Computed values

## Q³ α-cristobalite SiO2(101) surface (4.9 SiOH nm⁻²), band of the torsion of OH bonded to Si (one mode per cell) at the reacting site before the step Hf-O-H* + InMe3 → Hf-O-InMe2* + CH4 (earlier: HfCl4 binds at O-H and loses Cl as HCl, then H2O replaces the grafted group's Cl with OH, releasing HCl (three times)), simulation cell of 1.6 nm²
rev-vdW-DF2 results
remark: not checked against measurements
out-of-plane IR intensity per cell: 25 km/mol